Calculations on Si: silicon with 4 Si added, in charge state +2, structure 4d1df1 with PBEsol yield an energy relative to the starting structure of 0.42 eV.